Compound; System; Functional; WF [eV]
Co2Pd; film, in (110) orientation,, ~7 Å slab cut parallel to {100} of the cubic parent structure, with Ir occupying the outermost Pd sites; rVV10; 5.26